First-principles data

With DFT-r2SCAN, we obtain for NaTlBaO3 (#15) a shear elastic modulus of 34 GPa and a Young's modulus of 90 GPa.
Calculations on chalcopyrite ZnSiAs2 with r2SCAN+D4 yield a shear elastic modulus of 49 GPa and a Young's modulus of 122 GPa.
Calculations on Ca3Ni2As3 (Cmcm) with DFT-r2SCAN yield a shear elastic modulus of 40 GPa and a Young's modulus of 99 GPa.
With r2SCAN+rVV10, we obtain for CsCuS4 (P212121) a shear elastic modulus of 12 GPa and a Young's modulus of 30 GPa.